formula, system, method, remark, quadrupole coupling C_Q of ¹⁷O [MHz]
amorphous InGaZnO4, "O atom (bonded to 1 In and 2 Ga; 3.47 Å from the defect) at interstitial H (charge -1; as H on metal; nearest metals Ga at 1.8 Å, In at 2.0 Å, Zn at 2.3 Å, Ga at 2.9 Å and In at 3.2 Å)", LAK on r2SCAN geometries, such values missed their lab check; a learned potential made the glass; usually not the lowest form at this charge; includes a lasting rearrangement of the glass, 5.25